Computed values

| crystal | space group | case | method | mean distance to the nearest neighbour [Å] | distance between the film's outermost nuclei [Å] | shortest distance between two atoms [Å] |
|---|---|---|---|---|---|---|
| intermetallic W3Mo (1 0 0) | P4/nmm | 6.3 Å film | DFT-r2SCAN | 2.589 | 4.468 | 2.567 |